Calculated properties

PBEsol, harmonic gives Au$_4$Zr (I4/m, tetragonal) (element: Au) a root-mean-square displacement of Au along one axis at 298 K by PBEsol of 0.081 Å.
r2SCAN meta-GGA predicts that AlScZnO$_4$ (R3m, rhombohedral) has a formation energy of -2.99 eV/atom.